Computed values

Y$_{8}$Sc$_{7}$O$_{20}$(AsO$_{4}$) (space group #2), no spin
functional: r2SCAN0
formation energy: -3.71 eV per atom